## MoCp2Cl2 adsorbed on Mo(110) precovered with 1.7 (Cp) per nm², 1.75 nm² cell
r2SCAN+rVV10//rev-vdW-DF2 results
remark: the same calculation in rev-vdW-DF2 missed its lab check on clean surfaces; an adsorbed state may be short-lived; it may split as it lands
ΔΔE_ads vs. clean surface (positive = weaker binding): 0.55 eV

## Ru(cod)(CO)3 adsorbed on Ru(0001) precovered with 7.5 NH per nm², 1.59 nm² cell, cod: 1,5-cyclooctadiene
RPBE//rev-vdW-DF2 results
remark: the same calculation in rev-vdW-DF2 missed its lab check on clean surfaces; it may split as it lands; a ligand is bound by another atom than usual; the layer has a lower arrangement that the search missed
ΔΔE_ads vs. clean surface (positive = weaker binding): 1.47 eV

## SiH2Cl2 adsorbed on the Co/Si-terminated (100) surface of CoSi precovered with 3.2 Me-amd per nm², 1.56 nm² cell, Me-amd: N,N'-dimethylacetamidinate
rev-vdW-DF2 results
remark: this method missed its lab check on clean surfaces; it may split as it lands; an adsorbed state may be short-lived; the layer has a lower arrangement that the search missed; the clean surface's cell may differ in width; it binds differently on the clean surface
ΔΔE_ads vs. clean surface (positive = weaker binding): 1.22 eV

## SiH3Cl on Ni/Si-terminated NiSi(111) with preadsorbed acac (1.9 nm⁻²), 1.54 nm² cell, acac: acetylacetonate
RPBE//rev-vdW-DF2 results
remark: the same calculation in rev-vdW-DF2 missed its lab check on clean surfaces; the clean surface's cell may differ in width
ΔΔE_ads vs. clean surface (positive = weaker binding): 0.05 eV

## SiH3SiH2 adsorbed on a silicon-terminated Mo3Si(110) slab precovered with 17.7 fluorine atoms per nm², 1.35 nm² surface supercell
RPBE//rev-vdW-DF2 results
remark: the same calculation in rev-vdW-DF2 missed its lab check on clean surfaces; the surface itself rearranges; the layer rearranges into a higher form than its reference, and a lower one may exist; an adsorbed state may be short-lived; an adsorbate has partly split
ΔΔE_ads vs. clean surface (positive = weaker binding): 2.79 eV

## AlH(CH3)2 coadsorbed with a pre-existing Cp adlayer (3.0 per nm²) on Al/Sc-terminated Al3Sc(111), 2.03 nm² surface supercell
rev-vdW-DF2 results
remark: this method missed its lab check on clean surfaces; the surface itself rearranges; an adsorbed state may be short-lived; may include a further rebuilding of the surface; the clean surface's cell may differ in width
ΔΔE_ads vs. clean surface (positive = weaker binding): 0.34 eV

## CH2OH/Ir(111) (methylcyclopentadienyl precoverage 1.9 nm⁻²), 1.61 nm² surface supercell
rev-vdW-DF2 results
remark: this method missed its lab check on clean surfaces; the clean surface's cell may differ in width
ΔΔE_ads vs. clean surface (positive = weaker binding): 0.21 eV

## Rh(hfac)(CO)2 adsorbed on Rh(211) precovered with 5.6 Al per nm², 1.78 nm² cell, hfac: hexafluoroacetylacetonate
optB88-vdW//rev-vdW-DF2 results
remark: the same calculation in rev-vdW-DF2 missed its lab check on clean surfaces; it may split as it lands; it binds differently on the clean surface
ΔΔE_ads vs. clean surface (positive = weaker binding): -1.64 eV

## NbI5 adsorbed on a silicon-terminated NbSi2(10-12) slab precovered with 9.8 hydrogen atoms per nm², 1.53 nm² surface supercell
RPBE//rev-vdW-DF2 results
remark: the same calculation in rev-vdW-DF2 missed its lab check on clean surfaces; the surface itself rearranges; the layer rearranges into a higher form than its reference, and a lower one may exist; an adsorbed state may be short-lived; it may split as it lands
ΔΔE_ads vs. clean surface (positive = weaker binding): 1.49 eV

## SiHCl3 adsorbed on a silicon-terminated TaSi2(10-12) slab precovered with 7.9 chlorine atoms per nm², 1.53 nm² surface supercell
rev-vdW-DF2 results
remark: this method missed its lab check on clean surfaces; the surface itself rearranges; the layer rearranges into a lower form than its reference; an adsorbed state may be short-lived; may include a further rebuilding of the surface; the clean surface was searched harder than the layer
ΔΔE_ads vs. clean surface (positive = weaker binding): 0.11 eV